DFT results

According to DFT-r2SCAN, Sc6Pd7Al16 in R3m has a modulus of rigidity of 55 GPa and a modulus of elasticity of 143 GPa.
According to DFT-r2SCAN, CaThSb2 in P4/mmm has a calculated density of 6.55 g cm⁻³, an E_coh per atom of 4.45 eV atom⁻¹ and a total density of states (TDOS) at E_F of 0.191 per eV per atom.
According to r2SCAN+U+rVV10, a (001)-oriented surface of copper indium oxide (Cu₂In₂O₅) in Pna2₁ has a surface energy per unit area of 1.49 J/m2.
At the DFT-r2SCAN level, Mn5Co6Al in Cmmm shows a modulus of rigidity of 126 GPa and a modulus of elasticity of 313 GPa.
According to r2SCAN+rVV10, Li₂Cr₂O₇ (lithium dichromate) in P1̄ has an incompressibility of 43 GPa.
According to DFT-r2SCAN, Ti₅Si₂As₂ in Cmce has a formation enthalpy of -0.97 eV atom⁻¹.
According to DFT-r2SCAN, intermetallic BaRhCu₂Al₂ in P4/nmm has a calculated VBM–CBM gap of 0.00 eV.
According to DFT-r2SCAN, W8MoCd in C2/m has a calculated density of 17.15 g cm⁻³, an E_coh per atom of 6.99 eV atom⁻¹ and a total density of states (TDOS) at E_F of 0.388 per eV per atom.
According to DFT-r2SCAN, pyrite-type ruthenium dioxide(211) has a surface energy per unit area of 1.74 J/m2.
According to r2SCAN+rVV10, La4InTe3 in Pm-3m has a formation enthalpy of -1.56 eV atom⁻¹.
At the rev-vdW-DF2 level, InOF (indium oxyfluoride) in Pmmn shows a formation enthalpy of -2.06 eV atom⁻¹.
At the r2SCAN+rVV10 level, PbTiGe4O12 in P-31m shows an incompressibility of 223 GPa.